With r2SCAN, we obtain for rhombohedral RbTbSe2 in R-3m, rhombohedral (remark: 4f moments left out) a magnetic moment of 0.00 μB per atom.